Cd adatom on a free-standing 1T-PtSe$_2$ monolayer containing a single top-layer Se vacancy | RPBE on r²SCAN+rVV10 geometries (remark: not checked against measurements; assumes that the spin changes freely) | E$_a$ for penetration of the sheet from above, from the landing site: 1.55 eV | crossing barrier from the lower face to the upper face, with the landed adatom as initial state: 1.08 eV
bare (110)-oriented molybdenum surface, surface Mo atom (bonded to 10 Mo, and to Cl of the adsorbate; 0.1 Å above the adsorbate-free surface's top heavy atom; one of 8 alike) beside the adsorbed product of the step TiCl2* → TiCl* + Cl* (earlier: TiCl4 dissociates at its bond to Cl, then the fragment gives Cl to the face), areal coverage of 0.89 per square nanometer | r²SCAN ΔSCF on r²SCAN+rVV10 geometries (remark: its lab check passed, but had no case like this; the product may have lower forms) | BE(Mo 3d5/2) relative to the Fermi edge with single-line experimental calibration: 227.77 eV | Mo 3d5/2 CLS relative to the substrate component: -0.12 eV | initial-state part of BE(Mo 3d5/2) − BE(substrate Mo 3d5/2): -0.03 eV | Mo 3d5/2 final-state shift vs. the substrate line: -0.09 eV